Computed values

Task: estimate the PBEsol result for MnCo2Al (space group P4_2/mmc, tetragonal).
Answer: spin polarisation near the Fermi level 67.99 %, largest spin moment on one atom 2.653 μB and energy relative to the Fm-3m order 47.74 meV/atom

Task: estimate the PET-MAD-S 1.6 (machine-learned potential) result for B1 YN.
Answer: longitudinal speed of sound in a polycrystal 7.310 km/s, transverse speed of sound in a polycrystal 4.558 km/s and elastic Debye temperature 609.4 K

Task: estimate the PBEsol result for ordered Hf0.5Zr0.5Ga (space group C2, monoclinic) ((100)-plane biaxial strain: -3%).
Answer: density of states within about 0.4 eV of the Fermi level 0.600 states/eV per atom, energy relative to the unstrained cell 30.48 meV/atom and mean in-plane stress, positive in tension -8.751 GPa

Task: estimate the CHGNet 0.3.0 (machine-learned potential) result for Ba2YFe3O8 (space group P4/mmm) (-2.25% biaxial strain in the (100) plane).
Answer: energy relative to the unstrained cell 5.729 meV/atom and mean in-plane stress, positive in tension -3.037 GPa

Task: estimate the PET-MAD-S 1.6 (machine-learned potential) result for BaGaSiF (space group P4/nmm, tetragonal).
Answer: volume 21.9 Å³/atom

Q: What does PBEsol give for ordered Cd0.6Hg0.4S (space group Imm2, orthorhombic) ((001)-plane biaxial strain: -0.75%) (remark: doubtful: the gap is so narrow that the bands may be inverted)?
A: The hole mass (harmonic mean over directions) is 0.116 m_e.

Q: What does rev-vdW-DF2 give for HfSe2 (space group Pnma, orthorhombic)?
A: The shear modulus (Hill average) is 31.38 GPa, the Young's modulus (Hill average) is 84.59 GPa, the Poisson's ratio (Hill average) is 0.348, the longitudinal speed of sound in a polycrystal is 3.845 km/s, the transverse speed of sound in a polycrystal is 1.858 km/s and the elastic Debye temperature is 227.2 K.

Q: What does GFN1-xTB (tight binding) give for Pd6Se (space group R-3m) (-1% uniaxial strain along [1-100])?
A: The energy relative to the unstrained cell is 0.143 meV/atom and the uniaxial stress, positive in tension is -0.257 GPa.

Task: estimate the MACE-MPA-0 (machine-learned potential) result for Mn5In (space group Cmmm).
Answer: shear modulus (Hill average) 63.42 GPa, Young's modulus (Hill average) 163.0 GPa, Poisson's ratio (Hill average) 0.285, longitudinal speed of sound in a polycrystal 5.070 km/s, transverse speed of sound in a polycrystal 2.778 km/s and elastic Debye temperature 391.0 K

Q: What does SCAN0 give for Ba2AlBiO6 (space group Fm-3m, cubic)?
A: The theoretical smallest direct gap is 2.374 eV.

Q: What does rVV10 give for CS2 (space group P4_2/mnm, tetragonal)?
A: The elastic constant C33 is 11.25 GPa, the elastic constant C44 is 3.30 GPa and the Poisson's ratio (Hill average) is 0.391.

Task: estimate the r2SCAN result for Ta4FeIr3 (space group I4/mmm, tetragonal).
Answer: lowest optical phonon at the zone centre (negative if imaginary) 87.62 cm⁻¹